Calculated properties

According to hybrid DFT (HSE06), tetragonal Ca₂In (I4/mmm, no. 139) (remark: doubtful: it includes the strain energy of another functional's geometry) has a relative energy E_rel (reference: P-62m structure) of 55.36 meV atom⁻¹. According to r²SCAN+SOC, HfRuGe (Ima2) (remark: doubtful: it includes the strain energy of another functional's geometry) has a relative energy E_rel (reference: P-62m structure) of -16.05 meV atom⁻¹.